BaAgO2 in P4/mmm by GGA-PBEsol => near-Fermi-level density of states (DOS, window half-width ≈ 0.4 eV) 0.230 states/eV per atom
pyrochlore La2Sn2O7, substitutional copper impurity at the tin site (CuSn), 1 out of 8 by r²SCAN => total spin moment per cell 1 μ_B, largest on-site spin moment 0.487 μ_B
Ca4CuNi in #31 by BEEF-vdW => near-Fermi-level density of states (DOS, window half-width ≈ 0.4 eV) 0.760 states/eV per atom
Rb2HgGeSe4 in #82, (100) facet, 15.5 Å slab by GGA-PBEsol => E_vac − E_VBM 5.31 eV
Zn4SiGe3O12 in #146 by r²SCAN => E_form -1.83 eV per atom
Li8Pb3 in #12, substitutional germanium impurity at the lead site (GePb) (14-fold site), 1 out of 9 by r2SCAN+SOC (remark: doubtful: it includes the strain energy of another functional's geometry) => substitutional energy 0.27 eV
Sr2Cu4SnGe3 in P-4m2 by HSE => near-Fermi-level density of states (DOS, window half-width ≈ 0.4 eV) 0.338 states/eV per atom
Sc7Hf2 in #162, substitutional yttrium impurity at the scandium site (YSc) (next to 2 Hf and 10 Sc), doped with 4.76% yttrium by r2SCAN+rVV10+SOC => near-Fermi-level density of states (DOS, window half-width ≈ 0.4 eV) 1.479 states/eV per atom
Cs2IrOCl5 in #63, substitutional fluorine impurity at the oxygen site (FO), 1 out of 4 by GW (G₀W₀@r2SCAN) => calculated gap between the highest occupied and lowest unoccupied levels 2.286 eV
Zr2VSi2 in #127, (100) facet, 6.6 Å slab by GGA-PBEsol => work function 3.80 eV
CoNiInSb in P21, (100) surface, 14.6 Å film by vdW-DF2 => calculated energy gap 0.00 eV
TaMoSe4 in #6, 2D sheet, 2-layer by r2SCAN+D3(BJ) => near-Fermi-level density of states (DOS, window half-width ≈ 0.2 eV) 0.493 states/eV per atom
Tl4ZnHgSn2S8 in #3 by DD-RSH-CAM => calculated energy gap 2.74 eV
PuCoAl in #189 by rMS-RPBEl (remark: doubtful) => near-Fermi-level density of states (DOS, window half-width ≈ 0.4 eV) 2.014 states/eV per atom, spin polarization ratio near the Fermi energy 67.75 %, largest on-site spin moment 4.923 μ_B
RhNiCu6 in #123, substitutional silver impurity at the copper site (AgCu) (next to 8 Cu and 4 Rh), 1 out of 24 by r²SCAN => substitutional energy 0.72 eV
LaBi3, (100)-cut slab, ~9 Å thick ({110} of the parent tetragonal lattice) by DFT-LDA => work function 3.91 eV
SrB2C2 in I4/mcm by AM05 (remark: doubtful: the gap is so narrow that the bands may be inverted) => electron band mass 0.78 m_e
Ba3CuIn in #12, neutral copper-site vacancy (VCu), supercell of 30 atoms by HSE => near-Fermi-level density of states (DOS, window half-width ≈ 0.4 eV) 0.855 states/eV per atom
CaRhBi in #62, (001) facet, 15.9 Å slab by PET-OMAD-S (machine-learned potential) => surface energy per unit area 0.91 J m⁻²
Ti3VC2P2 in #156 by PET-MAD-S 1.6 (machine-learned potential) => mean atomic volume 12.1 Å^3/atom
Ti3MoRh in #63, (001) facet, 4.4 Å slab by HSE (remark: doubtful: it includes the strain energy of another functional's geometry) => surface energy per unit area 2.22 J m⁻²
Al5NP4 in I-4, neutral Al vacancy (next to 4 P), 30-atom cell by r²SCAN => total spin moment per cell 3 μ_B, largest on-site spin moment 0.286 μ_B
Au3GaSn in #11, (001) facet, 8.6 Å slab by GAM => work function 4.20 eV
Ra2PbTeO6 in #225, (110) facet, 6.2 Å slab by HSE => surface energy per unit area 0.47 J m⁻²
Ra2SrPo3 in #164, (10-10) facet, 13.1 Å slab by GGA-PBEsol (remark: doubtful: the cell's symmetry or starting geometry may have kept it from a lower structure) => height difference between the highest and lowest nuclei in the film 11.44 Å
BaGa4O7 in #15, substitutional sulfur impurity at the oxygen site (SO) (site 3 of 4), 1 out of 14 by r²SCAN => substitutional energy 2.15 eV
Tl2ZnF4 in I4/mmm by r²SCAN => calculated energy gap 3.99 eV
HfCo6Ga5 in Cmmm, (010) surface, 12.2 Å film by HISS (remark: doubtful: it includes the strain energy of another functional's geometry) => surface energy per unit area 0.45 J m⁻²
ZrTeS4 in C2/m, sheet, 2 layers by rVV10 => E_vac − E_VBM 6.18 eV
BaB2HfO6 in #148, substitutional scandium impurity at the hafnium site (ScHf), 1 out of 4 by GGA-PBEsol (remark: doubtful: the moment doesn't fit the electron count, so bands are partly filled on this k-mesh) => total spin moment per cell 0.851 μ_B, largest on-site spin moment 0.062 μ_B
Ca6SeTe5 in #12 by PET-OMat-S (machine-learned potential) => mean atomic volume 31.7 Å^3/atom
Cs2Al2P2S in C2/m, (010) surface, 9.9 Å film by GGA-PBEsol => surface energy per unit area 0.47 J m⁻²